{"compound": "amorphous SiO2 with 4.1 OH per nm²", "system": "reaction O-[C3H9Si]* + AlMe2(OiPr) → O-AlMe(OiPr)* + [C3H9Si]Me (AlMe2(OiPr) = isopropoxodimethylaluminium) at a full inhibitor layer of (dimethylamino)trimethylsilane (bound by SiMe3(NMe2) + H* → SiC3H9* + C2H7N; 2.8 per nm²), less one molecule per cell,, 1.45 nm² cell", "method": "HSE06-D3(BJ)//r2SCAN+rVV10", "remark": "not checked against measurements; one patch of a glass that a learned potential made; the slab has a lower form", "transition-state energy relative to the separated reactants [eV]": 0.69, "activation barrier relative to the adsorbed state [eV]": 1.79, "reaction energy with the products still adsorbed, referenced to the separated reactants [eV]": -1.37, "reaction energy between isolated reactants and isolated products [eV]": -1.29}
{"compound": "amorphous Si3N4 with 4.3 NH2 and 4.3 NH per nm²", "system": "reaction N-[C3H7Cl2Si]* + Ru(EtCp)2 → N-Ru(EtCp)* + [C3H7Cl2Si]EtCp (Ru(EtCp)2 = bis(ethylcyclopentadienyl)ruthenium) at a full inhibitor layer of trichloro(propyl)silane (bound by Si(nPr)Cl3 + H* → SiC3H7Cl2* + HCl; 2.6 per nm²), less one molecule per cell,, 1.16 nm² cell", "method": "r2SCAN+rVV10", "remark": "not checked against measurements; a spectator ligand has slipped on or left its metal; from a constrained structure, not a true saddle; its edge-sharing tetrahedra may be unusually reactive; one patch of a glass that a learned potential made; the slab has a lower form", "transition-state energy relative to the separated reactants [eV]": 3.04, "activation barrier relative to the adsorbed state [eV]": 3.79}
{"compound": "bare Ru(0001)", "system": "reaction Ru(tmm)(CO)3 → Ru(tmm)(CO)2* + CO* (Ru(tmm)(CO)3 = tricarbonyl(trimethylenemethane)ruthenium) at a full inhibitor layer of acetic acid (bound by AcOH → C2H3O2* + ½ H2; 7.6 per nm²), 1.57 nm² cell", "method": "r2SCAN+rVV10", "remark": "not checked against measurements; a surface atom is drawn up, over an unknown barrier; from a constrained structure, not a true saddle; its electronic state is in doubt; other bonds change too", "transition-state energy relative to the separated reactants [eV]": 5.70, "activation barrier relative to the adsorbed state [eV]": 6.09, "increase in TS energy caused by the inhibitor, relative to the uninhibited surface, each at its best site [eV]": 9.64}